Within r2SCAN+rVV10, Pd_5/CH₃–Si(111) (one CH₃ on each top-layer Si atom) (lowest flat-lying form) (remark: an atom lies within the surface; the lowest form lies wholly beneath the top layer; the flat form isn't level) is found to have a shortest Pd-Pd distance in the cluster of 2.85 Å, a shortest bond length to surface Si of 2.27 Å, a Hirshfeld-partitioned net spin moment on the supported cluster of 0.0 μB and a metal–support adhesion energy of the whole cluster, with the free cluster held in its adsorbed shape (positive if bound) of 13.50 eV.
Pd_6 on OH-covered monoclinic HfO₂(1̄11) (terminal OH: 2.3 nm⁻², bridging OH: 2.3 nm⁻²) (lowest flat-lying form) was studied in r2SCAN+rVV10, where its shortest Pd-Pd distance in the cluster equals 2.46 Å, its shortest bond length to surface O equals 2.10 Å, its net Bader charge of the cluster equals 0.02 e, its Hirshfeld-partitioned net spin moment on the supported cluster equals 0.0 μB and its metal–support adhesion energy of the whole cluster, with the free cluster held in its adsorbed shape (positive if bound) equals 5.84 eV.